At the HSE06 on r²SCAN geometries level, an O atom (neighbours Ga at 1.83 Å (which has 4 O), In at 2.12 Å (4 O), In at 2.13 Å (4 O); 2.69 Å from the defect) at an O vacancy (charge 0; the missing O was bonded to 3 In; nearest metals In at 1.4 Å, In at 2.1 Å, In at 2.2 Å, Ga at 3.1 Å and Zn at 3.3 Å) in amorphous In-Ga-Zn oxide (In:Ga:Zn = 2:3:1) (remark: such values missed their lab check; a learned potential made the glass) shows a quadrupole coupling C_Q of ¹⁷O of 5.59 MHz and a field-gradient asymmetry η of 0.61.

At the LAK on r²SCAN geometries level, an O atom (bonded to 4 In at 2.10 to 2.26 Å) in amorphous In-Ga-Zn oxide (In:Ga:Zn = 10:1:1) (defect-free, quenched sample 7) (remark: such values missed their lab check; a learned potential made the glass) shows a quadrupole coupling C_Q of ¹⁷O of -2.79 MHz.